Calculated properties

When CaPt<sub>5</sub>Ge<sub>2</sub> (Immm, no. 71) is calculated with DFT-r2SCAN, the colour CIELAB (L*) is 79, the colour CIELAB (a*) is -1, the colour CIELAB (b*) is 0.00 and the colour CIELAB (C*) is 1.

We ran r2SCAN+rVV10 on V<sub>2</sub>S (P4/nmm, no. 129) and found that its colour CIELAB (L*) is 76, its colour CIELAB (a*) is -1, its colour CIELAB (b*) is 2 and its colour CIELAB (C*) is 2.

We ran DFT-r2SCAN on HfTi<sub>4</sub>Al (Cmmm, no. 65) and found that its colour CIELAB (L*) is 80, its colour CIELAB (a*) is 0.00, its colour CIELAB (b*) is 3 and its colour CIELAB (C*) is 3.

When ZrCu<sub>2</sub>Zn<sub>9</sub> (I4<sub>1</sub>/amd, no. 141) is calculated with DFT-r2SCAN, the colour CIELAB (L*) is 80, the colour CIELAB (a*) is 1, the colour CIELAB (b*) is 2 and the colour CIELAB (C*) is 2.

We ran DFT-r2SCAN on LaAuAl<sub>6</sub> (P4/mmm, no. 123) and found that its colour CIELAB (L*) is 79, its colour CIELAB (a*) is 0.00, its colour CIELAB (b*) is -2 and its colour CIELAB (C*) is 2.

When hexagonal Y<sub>3</sub>Ge<sub>5</sub> (P-62c, no. 190) is calculated with DFT-r2SCAN, the colour CIELAB (L*) is 81, the colour CIELAB (a*) is -3, the colour CIELAB (b*) is 4 and the colour CIELAB (C*) is 5.

When PuZn<sub>2</sub>P<sub>2</sub> (P-3m1, no. 164) is calculated with DFT-r2SCAN, the colour CIELAB (L*) is 67, the colour CIELAB (a*) is -3, the colour CIELAB (b*) is -5 and the colour CIELAB (C*) is 6.

When Hf<sub>3</sub>PdAl<sub>3</sub> (Cmcm, no. 63) is calculated with DFT-r2SCAN, the colour CIELAB (L*) is 75, the colour CIELAB (a*) is 3, the colour CIELAB (b*) is 3 and the colour CIELAB (C*) is 4.